Formula	Space group	Theory	Theoretical direct gap Eg^dir [eV]
LiLaOTe	P4/nmm	HSE06	3.12
CsAl(SO4)2	P-3m1	HSE06	7.59
Rb2SnSi2O7	R-3m	PBE	3.29
CsFe2(PO4)2	I-42m	r2SCAN	0.28
ilmenite nickel titanium trioxide	R-3	HSE06	4.23
beta-silyl rubidium	-	HSE06	3.08
YZnPO	R-3m	HSE06	2.10
SrBe2As2	P-3m1	HSE06	1.72
MnCrTe2I	Pnma	r2SCAN+rVV10	0.50
LiSrAs	P63/mmc	HSE06	1.93
MnFe3O5	Cmcm	r2SCAN+U+rVV10	1.56
Fe(OH)Cl	Cmc21	r2SCAN+U+rVV10	3.19